DFT results

An O atom (bonded to 1 In and 3 Zn at 1.92 to 2.36 Å) in a-InGaZnO4 obtained at a quenching rate of 3 K ps⁻¹ (defect-free, quenched sample 1) was studied in r2SCAN (remark: such values missed their lab check; a learned potential made the glass), where its quadrupole coupling C_Q of ¹⁷O equals -2.36 MHz and its field-gradient asymmetry η equals 0.43.